First-principles data

1. FeBiO4 in I41md, (110) surface, 7.3 Å film: r2SCAN electronic density of states near the Fermi level (within about 0.2 eV) 0.252 states/eV per atom, spin polarization near the Fermi level 82.46 %, largest local spin magnetic moment μ_spin 2.894 μ_B
2. HfZrTiS6 in P3m1, Sb substituting for S (site 6 of 6), 1/24 substitution: MS1 (remark: doubtful: the moment doesn't fit the electron count, so bands are partly filled on this k-mesh) total spin moment per cell 0.556 μ_B, largest local spin magnetic moment μ_spin 0.119 μ_B
3. monoclinic yttrium(III) oxide: PBEsol0 theoretical max. energy gap near EF 6.350 eV, theoretical HOMO-LUMO energy gap ΔEHL 6.350 eV [experimental value: Y2O3 (Ia-3): band gap 5.7 eV]
4. CuGa2Te4 in P-42m: PBEsol electronic density of states near the Fermi level (within about 0.4 eV) 0.429 states/eV per atom
5. Cs2InBr3Cl2 in Cm: r2SCAN mean nearest-neighbour (NN) separation for chlorine 2.444 angstrom, mean nearest-neighbour (NN) separation for bromine 2.646 angstrom
6. SrAu2ZnGa in I-4m2, In substituting for Ga, 1/5 substitution: PBEsol electronic density of states near the Fermi level (within about 0.4 eV) 0.463 states/eV per atom
7. FeAs2O in Pmc21, neutral As monovacancy (4-fold site), 32-atom supercell: r2SCAN+rVV10 total spin moment per cell 1 μ_B, largest local spin magnetic moment μ_spin 3.254 μ_B
8. Zr3SiO in Cmcm, (100) surface, 7.0-Å-thick slab: optPBE-vdW electronic density of states near the Fermi level (within about 0.2 eV) 0.769 states/eV per atom